monoclinic HfZrTaNbS8 in P2/m was studied in PET-MAD-S 1.6 (machine-learned potential) (remark: doubtful: it includes the strain energy of another functional's geometry), where its formation energy equals -1.47 eV per atom.
hexagonal SbVAs2Br2 in P-6m2 was studied in PBE+D3(BJ), where its formation energy equals -0.19 eV per atom.
AgLaO2 in I41/amd was studied in SevenNet-0 (machine-learned potential), where its formation energy equals -2.13 eV per atom.
Within DFT (PBEsol), tetragonal ordered Cd0.5Zn0.5S in P-4m2 is found to have a formation energy of -0.73 eV per atom.
Within r²SCAN+rVV10, rhombohedral PbZnS2 in R-3m (remark: doubtful: it includes the strain energy of another functional's geometry) is found to have a formation energy of -0.68 eV per atom.
Within SevenNet-l3i5 (machine-learned potential), hexagonal SbTaBi2I2 in P-6m2 (remark: doubtful: it includes the strain energy of another functional's geometry) is found to have a formation energy of 0.17 eV per atom.
galena (lead sulfide) in Fm-3m (started as Pmmn) was studied in DFT (PBE), where its formation energy equals -0.64 eV per atom. In the lab, it shows a formation enthalpy of -100.4 kJ/mol (298 K).
cubic Ca2Ge (dicalcium germanide) in Fm-3m was studied in revTPSS, where its formation energy equals -0.63 eV per atom.
trigonal YAlB2N4 in P3m1 was studied in rev-vdW-DF2, where its formation energy equals -0.44 eV per atom.
Within DFT (PBEsol), cubic indium nitride is found to have a formation energy of -0.03 eV per atom. In the lab, InN (P63mc) shows a formation enthalpy of -4.8 kcal/mol, or -0.104 eV/atom (298 K).
Within AM05, monoclinic ordered TiSi0.75Ge0.25 in P2/m (remark: doubtful: it includes the strain energy of another functional's geometry) is found to have a formation energy of -0.62 eV per atom.
orthorhombic Ba3Ti2SnO9 in Cmmm was studied in DFT (PBEsol), where its formation energy equals -2.89 eV per atom.
Within PBE+U, cubic CaMnCo4O8 in F-43m is found to have a formation energy of -1.71 eV per atom.
Within PET-OMat-S (machine-learned potential), tetragonal KCuTeN2 in P-4m2 is found to have a formation energy of 0.66 eV per atom.
Within DFT-LDA, orthorhombic Ca2ZrTiO6 in Pmm2 (remark: doubtful: it includes the strain energy of another functional's geometry) is found to have a formation energy of -3.52 eV per atom.
Within r2SCAN meta-GGA, Cd2SSe in Cm (Cm order with 56% unlike pairs) is found to have a formation energy of -0.77 eV per atom.
CuSbTe2 in Pnma was studied in PET-OMAD-S+D3(BJ) (machine-learned potential), where its formation energy equals 0.02 eV per atom.
orthorhombic HfNbVIrO8 in Pmmm was studied in r2SCAN meta-GGA (remark: doubtful: it includes the strain energy of another functional's geometry), where its formation energy equals -2.51 eV per atom.
trigonal Nb5ZrN6 in P-3m1 was studied in PET-OMat-S (machine-learned potential), where its formation energy equals -1.06 eV per atom.
Within MACE-MPA-0 (machine-learned potential), YGa5Al2O12 in R3 is found to have a formation energy of -2.44 eV per atom.
Within r2SCAN meta-GGA, hexagonal Pt2Bi3 in P63/mmc is found to have a formation energy of -0.20 eV per atom.
Within DFT-LDA, trigonal V3Co2NiSi3 in P3m1 is found to have a formation energy of -0.37 eV per atom.
tetragonal Pb2NbRuO6 in P4/mmm was studied in DFT (PBE), where its formation energy equals -1.54 eV per atom.
tetragonal ordered Sc0.5Al0.5N in P4/mmm was studied in DFT (PBEsol), where its formation energy equals -1.57 eV per atom.
Within vdW-DF-cx, monoclinic HfSiO4 (hafnium silicate) in P2 (remark: doubtful: it includes the strain energy of another functional's geometry) is found to have a formation energy of -2.99 eV per atom. When HfSiO4 (hafnon (zircon structure), I41/amd) is measured, the formation enthalpy is -2050.6 kJ/mol (298 K, drop solution calorimetry).
Within PW91, monoclinic InB5As6 in Cm (remark: doubtful: it includes the strain energy of another functional's geometry) is found to have a formation energy of 0.13 eV per atom.
orthorhombic TaRuO4 in Cmmm was studied in LAK (remark: doubtful: it includes the strain energy of another functional's geometry), where its formation energy equals -2.29 eV per atom.
trigonal Na2LiClBr2 in P3m1 was studied in PET-MAD-S 1.6 (machine-learned potential), where its formation energy equals -1.94 eV per atom.
Within SCAN, rhombohedral AuFe in R-3m (remark: doubtful: it includes the strain energy of another functional's geometry) is found to have a formation energy of 0.12 eV per atom.
Within DFT (PBEsol), tetragonal Ag2HgSiTe4 in I-42m is found to have a formation energy of -0.06 eV per atom.
Ta2Co2O6F in Fd-3m was studied in PBE+U, where its formation energy equals -2.43 eV per atom.
tetragonal TiTaAl2 in I4/mmm was studied in DFT (PBE), where its formation energy equals -0.33 eV per atom.